Calculated properties

The reaction O-AlMe(OiPr)* + H2 → O-AlH(OiPr)* + CH4 (co-reactant's ligand exchange; following O-H* + AlMe2(OiPr) → O-AlMe(OiPr)* + CH4; the grafted Al is bonded to one O and one OH of the surface) on OH-terminated α-cristobalite SiO₂(101) with 4.9 OH nm⁻² as single silanols (1.63 nm² surface cell) was studied in r2SCAN+rVV10, where its saddle-point distance R(H···C) of the bond formed in the reaction equals 1.38 Å, its saddle-point distance R(Al···H) of the bond formed in the reaction equals 1.74 Å, its H-H distance at the transition state (a bond that the reaction breaks) equals 1.14 Å, its saddle-point distance R(Al···C) of the bond broken in the reaction equals 2.20 Å and its lower limit for the imaginary reaction-coordinate frequency of the activated complex equals 1242 1/cm. Within harmonic transition-state theory on optB88-vdW//rev-vdW-DF2, the reaction H2* → 2 H* on Rh(211) precovered with 2.8 CH2CHCH2 per nm² (1.07 nm² cell) (remark: the same calculation in rev-vdW-DF2 missed its lab check on clean surfaces' barriers; the barrier may be too high, as the path starts above the reactants' lowest state) is found to have a log10 of the reverse rate coefficient in s⁻¹ per surface site at 300 °C, for unit coverages of the reacting species of 7.1 and a log10 of the reactive uptake coefficient at 300 °C, excluding site blocking by the layer of -1.6. The removal of one surface atom as Ge(g) on O/H-Ge(110) (one H atop every surface Ge, 17.7 O per nm²) (surface unit cell of 1.36 nm²) was studied in r2SCAN+rVV10 (remark: not checked against measurements; a rebuilt layer, which a real surface needn't reach; an upper bound), where its ΔE_rem (minimum over sites found, any ligands supplied by the surface) equals 8.19 eV. Within optB88-vdW on rev-vdW-DF2 geometries, an ordered monolayer of the phosphonic acid C11H26NO3P (R-PO(OH)2 → RPO3H* + ½ H2, R = 11-aminoundecyl) on bare Cu(100) substrate (remark: this kind of calculation missed its lab check; at one density or more, a proton has passed between the heads, so the equation gives their average form) is found to have a surface coverage that minimizes the energy per molecule (out of 3.94, 4.51 and 5.26) of 4.51 molecules/nm². An O atom (bonded to 3 In and 1 Zn; 2.62 Å from the defect) at an O vacancy holding two H (charge +2; as one H on metal and a hydroxyl; the missing O was bonded to 4 In; nearest metals In at 2.1 Å, In at 2.3 Å, In at 2.3 Å, In at 2.6 Å and Ga at 3.5 Å) in a-In–Ga–Zn–O with cation ratio In:Ga:Zn = 3:1:2 was studied in r²SCAN (remark: not checked against measurements; a learned potential made the glass; without the cell's charged background, about 0.2 eV higher per unit of positive charge; with the core hole its sign may differ), where its O 1s binding energy shift without final-state effects, relative to the O average in the defect-free film equals 0.25 eV and its defect-induced initial-state shift in the O 1s binding energy of the same atom equals 0.50 eV. Within r2SCAN+rVV10, SiMe3(NHSiMe3) adsorbed on bare rutile SnO2(110) (coverage 0.78 per nm², intact) (remark: at best metastable, as a reacted form is lower in r2SCAN+rVV10) is found to have a d_min(N_ads-Sn_surf) of 2.38 Å, a shortest H···O hydrogen-bond distance (adsorbate N-H donor) of 1.95 Å, a maximum change in Si–N bond length upon adsorption of 0.103 Å, a maximum change in N–H bond length upon adsorption of 0.036 Å and a maximum change in Si–C bond length upon adsorption of -0.016 Å. Within RPBE//rev-vdW-DF2, AlHF₂ on the (111) surface of platinum (remark: the same calculation in rev-vdW-DF2 missed its lab check) is found to have an E_ads (negative if bound) of -0.25 eV and a formation energy relative to Al(s), HF(g) and H₂(g) of -2.33 eV. Within HSE06+D3(BJ), the F-decorated V_O near the interface of amorphous Al₂O₃ on SnO(001) (z = 1.1 Å into amorphous Al₂O₃, with z = 0 at interface 1) (remark: one site in one model) is found to have a net spin moment of the cell at charge +1 of 0.00 Bohr magnetons, a nearest-neighbour distance of the F atom (F–Al), q = +1 of 1.757 Å and a net atomic charge on the F atom from IAO population analysis, charge state +1 of -0.49 e. The etch step CF4(g) → CF (on 3 Ta) + 3 F (each on 3 Ta) (CF4 breaking its C-F bond) on bare Ta(110) (1.23 nm² cell) was studied in transition-state theory on r2SCAN+rVV10 (remark: not checked against measurements), where its log10 of the reaction rate per free site (s⁻¹) from the gas at 1 Torr and 25 °C equals -9.2, its log10 of the reaction rate per free site (s⁻¹) from the gas at 1 Torr and 250 °C equals -3.8, its log10 of the reaction rate per free site (s⁻¹) from the gas at 1 Torr and 600 °C equals -0.6, its log10 k_ads→TS (s⁻¹) at 25 °C, adsorbed state as reactant equals -1.6 and its log10 k_ads→TS (s⁻¹) at 250 °C, adsorbed state as reactant equals 4.6. Within PBEsol ΔSCF on r2SCAN geometries, zirconium at the yttrium position (Zr_Y) in cubic Y₂O₃ (No. 206) (charge -1, on the Y site with 6 O at 2.25 to 2.33 Å, atom: O with 3 Y at 2.19 to 2.28 Å and 1 Zr at 2.74 Å, 2.7 Å from the defect) (remark: such values missed their lab check) is found to have an O 1s core-level binding energy shift from the defect-free crystal of -0.74 eV. Within r2SCAN on HSE06 geometries, the nitrogen-aluminum pair (N_B–Al_B) in h-BN (No. 194) (at the measured lattice, charge -1, spin 1/2, about C1 symmetry, nucleus: N with 2 B at 1.41 to 1.42 Å and 1 Al at 1.80 Å, 3.6 Å from the atom with the most spin) (remark: this charge is never the stable one; a lower, rearranged state exists) is found to have a ¹⁴N quadrupole coupling constant e²qQ/h of -1.81 MHz and a Voronoi spin population of the atom of 0.008 electrons. Within HISS, the O interstitial at the SiO₂/Si₀.₅Ge₀.₅(001) interface (Si₀.₅Ge₀.₅ strained to Si) (7.0 Å into the Si0.5Ge0.5 from interface 2, bonded to 2 Si at charge 0, Fermi level at the VBM of Si0.5Ge0.5, against O2 molecules) (remark: one site in one model; not converged with the cell's size; not checked against measurements) is found to have an E^f (q = 0) of -3.10 eV. Within r2SCAN on HSE06 geometries, the chlorine-calcium pair (Cl_O–Ca_Zr) in monoclinic ZrO₂ (charge 0, spin 1/2, on the O site with 3 Zr at a mean 2.09 Å, about C1 symmetry, nucleus: Zr with 6 O at 2.06 to 2.19 Å and 1 Cl at 2.48 Å, 4.42 Å from the atom with the most spin) (remark: this charge is never the stable one; the isotropic part lacks core polarization; in a test radical the isotropic part was over 25% off the all-electron value) is found to have a ⁹¹Zr dipolar hyperfine term T (A∥ = a_iso + 2T) of -0.74 MHz. Within r²SCAN, Mn on the Si site at the (111) twin boundary in MnP-type NiSi (with 2.63 solute atoms per square nanometre) (remark: the solute's site lies off the boundary plane; the solute changed the boundary's structure) is found to have a nearest-neighbour Mn–Ni spacing (minimum) of 2.40 Å, a nearest-neighbour Mn–Si spacing (minimum) of 2.64 Å, a manganese solute charge by Bader partitioning of 0.79 e, an expansion normal to the boundary relative to the clean boundary of -0.02 Å and a magnetic moment at the Mn solute site of 3.79 Bohr magnetons. a Si dangling bond (backed by three Si) with added H near the interface of HfO2/SiO2 on Si(001) (top interface SiO₂/Si(001), no. 1, 0.6 Å on the Si side) was studied in HISS (remark: one site in one model; a lower structure may be missing; the same calculation in HSE06 missed its lab check), where its hydrogen binding energy (positive when bound, relative to the free atom) for a charge-conserving reaction at q = 0 equals 3.50 eV, its BE relative to gas-phase atomic H (E_F − E_V = 0 in Si, positive = favorable binding) equals 3.44 eV, its E_bind (isolated H atom reference, E_F = E_V + E_g/2 of Si, > 0 if bound) equals 3.50 eV and its binding energy referenced to a single H atom in vacuum (n-type limit with E_F at the Si CBM, positive for exothermic binding) equals 3.25 eV. A Zn atom (neighbours O at 1.91, 1.97 and 2.05 Å; H at 1.87 Å; nearest metal Zn at 3.12 Å; 1.87 Å from the defect) at an O vacancy holding one H (charge +1; as H on metal; the missing O was bonded to 2 In and 2 Zn; nearest metals Zn at 1.9 Å, In at 2.0 Å, Zn at 2.3 Å, In at 2.4 Å and Ga at 3.4 Å) in melt-quenched amorphous InGaZnO₄ (quench rate 3 K/ps) was studied in LAK ΔSCF on r2SCAN geometries (remark: not checked against measurements; a learned potential made the glass; without the cell's charged background, about 0.2 eV higher per unit of positive charge), where its Zn 2p core-level binding energy shift relative to the Zn average in the defect-free film equals 0.34 eV. The band of the Si-H stretch of SiH bonded to three Si (one mode per cell) at the reacting site after the step SnH4(g) → SnH3* + H* (at neighbouring atoms of two dimers in one row (bare Si and bare Ge)) on adsorbate-free Si(001)-(2x1) (2.4 nm² supercell) was studied in PBEsol (remark: not checked against measurements; the product may have lower forms), where its surface-normal component of the infrared intensity per cell equals 8.3 km/mol. Within r²SCAN, Mg-doped GaP (F-43m, 6.25% of Ga sites substituted, 1.5×10²¹ cm⁻³) (regularly spaced neutral dopants, constrained to the pristine r2SCAN cell, no SO coupling) (remark: not checked against measurements) is found to have an rms hole–impurity matrix element times supercell volume at momentum transfer 0.81 Å⁻¹, 0.29 eV from the band edge of 53 eV Å³. Within r²SCAN, migration of the gallium interstitial in cubic Mo₃Si (No. 223) is found to have a gallium Bader net charge in the minimum-energy state of -0.74 e, a magnetic moment of Ga in the lowest-energy state of 0 Bohr magnetons, a ΔV_rel (ground state) of 21.1 Å3, a nearest gallium-silicon separation in the lowest-energy state of 2.12 Å and a nearest gallium-molybdenum separation in the lowest-energy state of 2.43 Å. An O atom (bonded to 4 Zn; 3.21 Å from the defect) at an O vacancy holding one H (charge -1; as H on metal; the missing O was bonded to 2 Ga and 1 Zn; nearest metals Ga at 1.6 Å, Zn at 2.0 Å, Ga at 2.9 Å, Zn at 3.0 Å and Zn at 3.3 Å) in amorphous Ga-Zn oxide (Ga:Zn = 1:5) was studied in HSE06 on r2SCAN geometries (remark: such values missed their lab check; a learned potential made the glass; metals trap two of the electrons, and in HSE06 such forms are almost never as stable as charge +1), where its ¹⁷O quadrupole coupling C_Q (eQV_zz/h) equals -2.50 MHz. scandium- and vanadium-codoped Hf₀.₅Zr₀.₅O₂, space group Pbcn (No. 60), cation-site fractions 9.38% Sc and 9.38% V (σ = 0, single SQS configuration, Hf₁₃Zr₁₃Sc₃V₃O₆₄) was studied in r2SCAN+rVV10, where its mean q_B(Sc) equals 2.14 e, its mean q_B(Hf) equals 2.73 e, its mean q_B(Zr) equals 2.70 e, its mean q_B(V) equals 2.38 e and its mean q_B(O) equals -1.31 e. The etch step (*N)3Si(NH2) + HF(g) → (*N)3SiF + NH3(g) (HF replacing NH2, with a neighbouring group of the surface as the proton's relay) on a-Si₃N₄ with 4.3 NH₂/nm² and 4.3 NH/nm² (initial d(Si-N) = 1.72, 1.75, 1.77, 1.77 Å at the reacting Si, 1.72 Å bond broken, cell area 1.16 nm²) was studied in HSE06-D3(BJ)//r2SCAN+rVV10 with a ωB97M-V cluster correction (remark: r2SCAN+rVV10 missed its lab check on barriers; its edge-sharing tetrahedra may be unusually reactive; one patch of a glass that a learned potential made; one site of one small amorphous model; the surface is metastable, as it has a lower form), where its activation barrier relative to the adsorbed reactants equals 1.34 eV, its transition-state energy relative to the separated reactants equals 0.47 eV, its backward activation energy E_a,b (adsorbed products as reference) equals 1.70 eV and its overall activation energy (maximum energy rise from any state to any later state, desorption included) equals 1.34 eV. Within HSE06 (partly with r2SCAN force constants) + T-matrix and Boltzmann transport, Fe on Si's site in zinc-blende GeSi (F-43m) (ordered model, charge -2, 4 unpaired electrons, no free-carrier scattering, 1e20 defects/cm³) (remark: the same calculation in r2SCAN missed its lab check on dopants that give free carriers; leaves out scattering by the defect's spin or reorientation; the real, disordered material conducts heat much less well) is found to have a lattice contribution to thermal conductivity at room temperature including boundary scattering with L_b = 20 nm of 7.52 W/m-K, a lattice contribution to thermal conductivity at room temperature including boundary scattering with L_b = 100 nm of 14.8 W/m-K and a lattice contribution to thermal conductivity at room temperature including boundary scattering with L_b = 1000 nm of 25.8 W/m-K. the reaction Hf(cyclo[C(CH2)CHCHCHCH])(CH3O)(MeCp)(CH3)* → Hf(CH3O)(MeCp)(CH3)* + cyclo[C(CH2)CHCHCHCH]* on Hf/N-terminated HfN(100) was studied in harmonic transition-state theory on r2SCAN+rVV10//rev-vdW-DF2 (remark: the same calculation in rev-vdW-DF2 missed its lab check on barriers; the saddle has no imaginary mode on a rigid slab), where its log10 of the reverse rate coefficient in s⁻¹ per surface site at 300 °C, for unit coverages of the reacting species equals 6.2. Within binary-encounter-Bethe (BEB) theory on G0W0 levels//ωB97X-D3(BJ), gaseous Co(iPr-amd)2 (name: bis(N,N'-diisopropylacetamidinato)cobalt) (remark: not checked against measurements) is found to have a total electron ionization cross section at 8 eV of 0.287 Å², a total electron ionization cross section at 10 eV of 1.43 Å², a total electron ionization cross section at 12 eV of 3.18 Å², a total electron ionization cross section at 15 eV of 9.00 Å², a total electron ionization cross section at 20 eV of 21.9 Å² and a total electron ionization cross section at 30 eV of 40.5 Å². The reaction O-H* + NbCl5 → O-NbCl4* + HCl (first ligand exchange) on hydroxylated monoclinic HfO2(-111), with 2.3 terminal OH and 2.3 bridging OH per nm² (1.31 nm² cell) was studied in RPBE//r2SCAN+rVV10 (remark: not checked against measurements; a surface atom is also pulled from its site; other bonds change too), where its reaction energy from separated reactants to separated products equals -0.23 eV and its ΔE_des (gaseous product) equals 0.04 eV. Within r2SCAN+rVV10, the reaction NH2* + MeOH → OMe* + NH3 (surface group's replacement) on amorphous Si2N2O with 1.7 NH2, 3.4 OH and 3.4 NH per nm² (1.18 nm² surface cell) (remark: its edge-sharing tetrahedra may be unusually reactive; one patch of a glass that a learned potential made) is found to have an E_HOMO (slab, vs. vacuum, after reaction, any gas product removed) of -5.60 eV, a lowest unoccupied eigenvalue of the final-state slab (E_vac = 0, any gas-phase product removed) of -1.14 eV and a change in outward dipole moment per cell from the pre-reaction to the post-reaction surface (any gaseous product removed) of -0.01 e Å. Within HSE06, a Si vacancy near the interface of SiO₂ on the (11̄00) face of 4H-SiC (1.9 Å inside the 4H-SiC as measured from interface 1, site with 4 bonds to C) (remark: one site in one model; this method missed its lab check) is found to have an ε(-2/-3) − E_VBM, 4H-SiC of 3.03 eV, a -2/-3 ionization level below the CBM of 4H-SiC of 0.11 eV, a thermodynamic charge-state transition energy (-2/-3) measured from the valence band top of amorphous SiO₂ of 5.18 eV and an E_CBM(a-SiO₂) − ε(-2/-3) of 2.29 eV. Within ωB97M-V//r2SCAN+rVV10, clean GaSb(110) with adsorbed MoO₂Cl₂ (associative (non-dissociative) adsorption at 0.63 nm⁻²) (remark: the same calculation in r2SCAN+rVV10 missed its lab check) is found to have an adsorption energy E_ads (negative = exothermic) of -1.23 eV. Within ωB97M-V/SMD//B3LYP-D4, the aqueous cleavage of the Si-O bond of Si(OSiH3)2Cl-OSiH3 (a cluster model of SiO2) by water (helped by H3PO4) (3 further explicit waters, etchant at 1 mol/L, associative path) (remark: this method missed its lab check; a structure keeps a stray imaginary mode) is found to have a ΔG‡ of TS2 (2 H transfers) measured from the separated reactants at 25 °C of 70.5 kJ mol⁻¹. Within r²SCAN, β-Ga₂O₃ (C2/m) containing Bi_Ga defects at 6.3×10²⁰ cm⁻³ (1.67% of all Ga sites) (ordered array of neutral impurities, 6 nearest-neighbor O, pure host's r2SCAN lattice, spin-orbit coupling neglected) (remark: not checked against measurements) is found to have a theoretical bandgap of the undoped material of 2.964 eV. Within HSE06 on r2SCAN geometries, a Ga atom (bonded to 4 O; to 5 O without the defect; 3.09 Å from the defect) at interstitial H (charge -1; as a hydroxyl; nearest metals In at 2.5 Å, In at 2.6 Å, In at 2.7 Å, In at 2.7 Å and In at 3.0 Å) in a-In–Ga–Zn–O with cation ratio In:Ga:Zn = 10:1:1 (remark: such values missed their lab check; a learned potential made the glass; it may ionize in a larger cell; metals trap two of the electrons, and in HSE06 such forms are almost never as stable as charge +1; includes a lasting rearrangement of the glass) is found to have a gallium-71 quadrupolar coupling C_Q of 13.8 MHz.